Computed values

Crystal & Space group & Case & Functional & Bader charge of the Bi atom (defect charge 0) [e] \\
\hline
zinc-blende BP & F$\bar{4}$3m, #216 & $\mathrm{Bi_{P}}$ & r2SCAN & 0.38 \\